First-principles data

rhombohedral Nb₂KRbO₆ (R3m) by r2SCAN → cell volume per atom 13.4 Å³/atom
tetragonal Cd₂MgS₂Se (I4̄m2), at the lattice parameters of MgZn₂S₂Se by HSE06 → calculated electronic band gap 2.90 eV
TaWAs2 (Imm2) by PET-OMAD-S (machine-learned potential) → Voigt–Reuss–Hill shear modulus 86.25 GPa, Hill Young's modulus EH 225.5 GPa, Poisson's ratio (Voigt–Reuss–Hill average) 0.307, polycrystalline P-wave velocity 4.887 km/s, aggregate shear-wave velocity VS 2.578 km/s, θD^el 337.3 K
rhombohedral ZnAl₂GeO₆ (R3), at the lattice parameters of Sc₂ZnGeO₆ by HSE06 (remark: without LO-TO splitting) → highest phonon wavenumber at q = 0 (without LO–TO splitting) 614 cm⁻¹
Pt2BrCl5I2 (Cm) by PET-OMAD-S+D3(BJ) (machine-learned potential) → bulk modulus K 36 GPa
monoclinic SnBa₄SiSe₈ (Pm), at the lattice parameters of Ba₄SnSiS₈ by r2SCAN → minimum optical phonon frequency ω_min at the Γ point (imaginary modes negative) 42.30 cm⁻¹, direction-averaged optical dielectric constant 5.772, directionally averaged long-wavelength refractive index 2.402
trigonal SbS (P3̄m1), +0.75% shear deformation between [112̄0] and [0001] by PET-OMat-S+D3(BJ) (machine-learned potential) → minimum optical phonon frequency ω_min at the Γ point (imaginary modes negative) 18.82 cm⁻¹
monoclinic TiMg₂GeO₆ (C2/m), at the lattice parameters of Mg₂SiGeO₆ by r2SCAN (remark: without LO-TO splitting) → highest phonon wavenumber at q = 0 (without LO–TO splitting) 833 cm⁻¹
NaGeAs (P63mc) by PET-OMAD-S (machine-learned potential) → formation energy per atom -0.28 eV/atom
TaNbCo6Al4 (I4/mmm) by HSE06 → minimum optical phonon frequency ω_min at the Γ point (imaginary modes negative) 96.35 cm⁻¹
wurtzite CdS, +2% strain applied along the [0001] axis by SCAN → strain energy 2.108 meV per atom, longitudinal stress in uniaxial tension (+) or compression (−) 1.393 GPa
orthorhombic AuCuLa₂ (Amm2), at the lattice parameters of La₂PtAu by vdW-DF-C09 → density of states N(E) averaged over approximately EF ± 0.2 eV 0.882 states/eV per atom, mean Fermi speed 3.162 10⁵ m/s
tetragonal Zn₃AgZr₄ (P4/mmm) by r2SCAN → crystal density 7.393 g/cc, mean nearest-neighbour (NN) spacing 2.882 Å, cell length a 3.295 Å, unit-cell parameter c 13.84 Å, mean Ag-site bond distance (CN = 8) 2.988 Å
tetragonal PtNb₂Ti (P4₂/mmc) by PBEsol → elastic stiffness constant C33 387.0 GPa, elastic stiffness constant C44 75.14 GPa, Poisson's ratio (Voigt–Reuss–Hill average) 0.297, polycrystalline P-wave velocity 5.609 km/s, aggregate shear-wave velocity VS 3.013 km/s, θD^el 393.6 K
trigonal Cu₃KSSe (P3m1) by PET-OMAD-S (machine-learned potential) → bulk modulus K 17 GPa
tetragonal PdZr₂As₃ (P4̄m2) by BEEF-vdW → cell volume per atom 19.3 Å³/atom